DFT results

We ran DFT-r2SCAN on C3Mo2Y2 (C2/m, monoclinic) and found that its enthalpy of formation is -0.45 eV/atom. When Nb4Co2In5 (P2/m) is calculated with DFT-r2SCAN, the enthalpy of formation is -0.07 eV/atom. When CdCl4Ni (C2/m, monoclinic) is calculated with r²SCAN+U+rVV10, the enthalpy of formation is -1.17 eV/atom. We ran DFT-r2SCAN on CaF10Hg4 (I4/m, tetragonal) and found that its enthalpy of formation is -2.14 eV/atom. We ran DFT-r2SCAN on Ce3NbO4S3 (Pbam, orthorhombic) and found that its enthalpy of formation is -2.96 eV/atom. We ran DFT-r2SCAN on Au4MgY3 (R-3m, rhombohedral) and found that its enthalpy of formation is -0.86 eV/atom. We ran r²SCAN+rVV10 on PtS4Se2Ta2 (C2/m, monoclinic) and found that its enthalpy of formation is -0.92 eV/atom. When Ge2RhSc2 (P4/mbm, tetragonal) is calculated with DFT-r2SCAN, the enthalpy of formation is -0.98 eV/atom. When Ba8SnGe2 (C2/m) is calculated with DFT-r2SCAN, the enthalpy of formation is -0.47 eV/atom. When Mn2FePt5 (Cmmm) is calculated with DFT-r2SCAN, the enthalpy of formation is -0.52 eV/atom. We ran DFT-r2SCAN on Gd3Au4Al2 (C2/m) and found that its enthalpy of formation is -0.83 eV/atom. We ran DFT-r2SCAN on Au5In (R32, rhombohedral) and found that its enthalpy of formation is -0.10 eV/atom. When P3ScZr2 (Pnma, orthorhombic) is calculated with DFT-r2SCAN, the enthalpy of formation is -1.59 eV/atom. When Cu8In3Mg (R3m, rhombohedral) is calculated with DFT-r2SCAN, the enthalpy of formation is -0.08 eV/atom. When Cu3F12LiRb2 (R-3m, rhombohedral) is calculated with DFT-r2SCAN, the enthalpy of formation is -2.20 eV/atom. When O19Os6Yb4 (I23, cubic) is calculated with DFT-r2SCAN, the enthalpy of formation is -1.90 eV/atom. We ran DFT-r2SCAN on BaCa2CuMg (P4/mmm, tetragonal) and found that its enthalpy of formation is 0.01 eV/atom. We ran r²SCAN+rVV10 on NaPb2InI6 (R3) and found that its enthalpy of formation is -0.79 eV/atom. We ran DFT-r2SCAN on Ba3Mg4Zn4 (Immm, orthorhombic) and found that its enthalpy of formation is -0.11 eV/atom. We ran DFT-r2SCAN on Cu2GdO2S2Y (P4mm, tetragonal) and found that its enthalpy of formation is -2.22 eV/atom. We ran DFT-r2SCAN on Nb10Sn7 (P-31m, trigonal) and found that its enthalpy of formation is -0.12 eV/atom. We ran r²SCAN+rVV10 on BrCl3Pd (P1, triclinic) and found that its enthalpy of formation is -0.48 eV/atom. When Cu2MgPt (I-4m2, tetragonal) is calculated with DFT-r2SCAN, the enthalpy of formation is -0.37 eV/atom. When AlCuF5 (Immm, orthorhombic) is calculated with DFT-r2SCAN, the enthalpy of formation is -2.95 eV/atom.